Calculated properties

Compound & System & Functional & Remark & Result \\
\hline
a free-standing (011) film of 6 cation layers cut from monoclinic (P21/c) ZrO2 & bare & HSE06 on r2SCAN+rVV10 geometries & not checked against measurements & E$_{surf}$ (mean of both faces) 1.48 J m-2; energy measured from that of the bulk P21/c monoclinic structure 584.4 meV per cation; abs(E$_{vac}$(top face) − E$_{vac}$(bottom face)) 0.00 eV \\
free-standing (111) slab of polar orthorhombic (Pca21) HfO$_2$ with 4 cation layers & spontaneous polarization along c, positive termination gains 1 F⁻ and negative termination has 1 O swapped for F, both per 45 Å² & PBEsol on r2SCAN+rVV10 geometries & not checked against measurements & E$_{surf}$ (mean of both faces, relative to the crystal and free HF and H2O at 0 K) 0.85 J m-2; energy above the monoclinic bulk (space group P21/c), with HF and H$_2$O referenced to the free molecules at 0 K 356.6 meV per cation; E(parent bulk) − E(monoclinic P21/c bulk) 60.0 meV per cation; reaction energy ΔE$_r$ of the bare film with HF, releasing H$_2$O, per pair of charges placed on the faces (negative if exothermic) -3.025 eV; vacuum level difference between the polar faces (positive minus negative) 0.53 eV \\
free-standing (011) slab of monoclinic (P21/c) Hf$_{0.5}$Zr$_{0.5}$O$_2$ with 6 cation layers & Hf and Zr ordered on alternating planes, unpassivated & HSE06 on r2SCAN+rVV10 geometries & not checked against measurements & E$_{surf}$ (mean of both faces) 1.54 J m-2; energy measured from that of the bulk P21/c monoclinic structure 602.1 meV per cation; abs(E$_{vac}$(top face) − E$_{vac}$(bottom face)) 0.01 eV \\